First-principles data

r²SCAN+U run on Zn2Mn(AsO4)2 (No. 2) finished: cell volume per atom = 12 Å^3/atom
DFT (r2SCAN) run on ZnGa2Sn2 (P4/mbm) finished: Zn 3d orbital occupancy per atom = 9.9, centroid of the occupied Zn 3d PDOS (EF = 0) = -7.60 eV, Ga 4s orbital occupancy per atom = 1.3, centroid of the occupied Ga 4s PDOS (EF = 0) = -6.17 eV, Ga 4p orbital occupancy per atom = 2.2, centroid of the occupied Ga 4p PDOS (EF = 0) = -3.46 eV
r²SCAN+U shifted to the HSE06 gap run on FrMgFeF6 (No. 74) finished: refractive index along the a axis at 589 nm = 1.53, n (E ∥ b, λ = 589 nm) = 1.52, refractive index along the c axis at 589 nm = 1.53
DFT (r2SCAN) run on VFeB3 (No. 63) finished: ρλ product along the least favorable axis = 32.6 ×10⁻¹⁶ Ω m²